Simulation summary

Calculations on Zr8Rh in I4/mmm with DFT (r2SCAN) (remark: doubtful) yield an average DOS within approximately ±0.2 eV of the Fermi level of 1.339 states/eV per atom.

Calculations on rhombohedral Si5C2Ge3 in R3m (sheared by +4.5% between the [11-20] and [1-100] axes) with SOGGA yield an average DOS within approximately ±0.2 eV of the Fermi level of 0.150 states/eV per atom.

Calculations on trigonal GeSnS2Te2 in P-3m1 (in the unit cell of HfSnS2Te2) with r²SCAN+D3(BJ) yield an average DOS within approximately ±0.2 eV of the Fermi level of 0.315 states/eV per atom.

With DFT (LDA), we obtain for tetragonal IrFeSc2 in P4/mmm an average DOS within approximately ±0.2 eV of the Fermi level of 0.954 states/eV per atom, an average vF of 3.052 10⁵ m/s, a DOS spin polarization near EF of -64.10 % and a max. atomic spin moment ms of 0.708 μB.

Calculations on potarite (PdHg) in P4/mmm (+1.5% shear strain between [100] and [001]) with DFT (LDA) yield an average DOS within approximately ±0.2 eV of the Fermi level of 0.266 states/eV per atom, an average vF of 10.10 10⁵ m/s, an E_strain of 0.980 meV atom⁻¹ and a shear component of the stress tensor of 1.233 GPa.

Calculations on monoclinic PtVS2Te2 in P2/m (in the unit cell of NbPtS2Te2) with rev-vdW-DF2 yield an average DOS within approximately ±0.2 eV of the Fermi level of 0.642 states/eV per atom, a DOS spin polarization near EF of 42.82 % and a max. atomic spin moment ms of 1.303 μB.

Calculations on Mo2W5 in R-3m with DFT (LDA) yield an average DOS within approximately ±0.2 eV of the Fermi level of 0.527 states/eV per atom.

With DFT (PBEsol), we obtain for tetragonal Pt2Mo2W in I4mm an average DOS within approximately ±0.2 eV of the Fermi level of 0.555 states/eV per atom.